Calculated properties

- Ru₃Mo (space group Pmm2, No. 25): r²SCAN density of states within about 0.2 eV of the Fermi energy 0.879 states/eV per atom, mean carrier speed at the Fermi energy 4.707 10⁵ m/s
- AuS₂Cl (space group C222₁, No. 20): r2SCAN+D3(BJ) electron effective mass 0.84 m0
- CoSc₂Mg₂ (space group I4/mmm, No. 139), at 8 GPa: LAK magnetic moment per atom 0.20 μ_B/atom
- ZnHg₃STeSe₂ (space group Amm2, No. 38): r²SCAN formation energy per atom -0.34 eV atom⁻¹
- A15 Nb₃Si (space group Pm3̄n, No. 223), +2.4% biaxial strain in the (111) plane: HSE12 calculated Eg 0.00 eV; vs measured: unstrained Nb3Si (A15, Pm-3n): band gap = 0 eV (a metal, no gap)
- MoV₃C₄ (space group P4/mmm, No. 123): MACE-MPA-0 (machine-learned potential) (remark: without LO-TO splitting) highest Γ-point phonon frequency 639 cm-1
- Mg2C (space group Fm-3m), +2% uniaxial strain along [111]: PBEsol volume per atom 13.4 Å³ per atom
- Ir₃Nb (space group P6₃/mmc, No. 194): r²SCAN formation energy per atom -0.68 eV atom⁻¹
- SnGeCSi₅ (space group P222, No. 16), -3% uniaxial strain along [001]: r²SCAN distance from Si to its farthest first-shell neighbor 2.365 Å, avg. transverse strain εT 0.903 %
- C₄H₅BrClN₃ (space group P1̄, No. 2): rVV10 calculated Eg 2.20 eV
- PdSiSe₃ (space group C2/m, No. 12): rev-vdW-DF2 electron effective mass 0.32 m0
- PdTeO₃ (space group P2₁/m, No. 11), -1% biaxial strain in the (001) plane: HSE06 E_onset (α = 10 μm⁻¹) 3.285 eV, optical reflectance for 589 nm light 17.49 %, refractive index at a wavelength of 589 nm 2.438, optical extinction coefficient at a wavelength of 589 nm 0.000, refractive index at a wavelength of 193 nm 2.041, optical extinction coefficient at a wavelength of 193 nm 1.176
- L12 Ir₃Zr (space group Pm3̄m, No. 221): HSE03 calculated Eg 0.00 eV
- Ru2Ir9Co (space group P4/mmm), +2.4% biaxial strain in the (001) plane: r²SCAN (remark: doubtful) largest local spin magnetic moment μ_spin 2.168 Bohr magnetons
- Ga3Al2N2Sb3 (space group I-4m2): MACE-MPA-0 (machine-learned potential) (remark: doubtful: it relaxed to a cell whose proportions differ from the given one's by over 8%; without LO-TO splitting) highest Γ-point phonon frequency 498 cm-1
- Nb2Ta2SSe7 (space group P3m1): OFR2 density of states within about 0.4 eV of the Fermi energy 0.519 states/eV per atom
- GaZr₂B (space group R3̄m, No. 166): r2SCAN+rVV10 density of states within about 0.2 eV of the Fermi energy 0.418 states/eV per atom, mean carrier speed at the Fermi energy 5.155 10⁵ m/s
- KRuO3 (space group Pm-3m): AM05 calculated Eg 0.00 eV
- Al₂CdZnCu₄Te₈ (space group Amm2, No. 38), -0.5% biaxial strain in the (001) plane: SevenNet-0 (machine-learned potential) E_strained − E_unstrained 0.146 meV atom⁻¹, average of the two in-plane principal stresses (tension taken as positive) -0.163 GPa
- ZrMgAg₂SeS₃ (space group Pm, No. 6): PET-MAD-S 1.6 (machine-learned potential) volume per atom 21.5 Å³ per atom
- Al₇Ni₃Pt₂Rh₂ (space group P4/mmm, No. 123): r²SCAN volume per atom 12.9 Å³ per atom
- Ag₃Co₅ (space group P3m1, No. 156), spins ferromagnetic: vdW-DF magnetic moment per atom 1.02 μ_B/atom
- AlMg₂Si₂ (space group Immm, No. 71), +1.6% uniaxial strain along [010], other dimensions held: N12-SX calculated Eg 0.00 eV
- CoRu₅W₂ (space group Amm2, No. 38): HSE06 (remark: without LO-TO splitting) highest Γ-point phonon frequency 286 cm-1